Computed values

## Au3VTe4 in P-43m
HSE06 results
theoretical density: 7.643 g/cm3
nearest-neighbor distance averaged over all atoms: 2.638 Å
length of lattice vector a: 6.302 Å
avg. NN distance at the Au site (4 neighbors): 2.691 Å

## In4NAs3 in P3m1, at 3 GPa
MACE-MPA-0 (machine-learned potential) results
lowest optical phonon frequency at Γ (imaginary shown as negative): 29.28 cm⁻¹

## Mg5AsP7 in No. 8
mTASK results
hole effective mass (harmonic mean over directions): 0.504 m0

## Rh5Pb in No. 155
r2SCAN results
remark: without LO-TO splitting
highest Γ-point phonon frequency: 203 cm⁻¹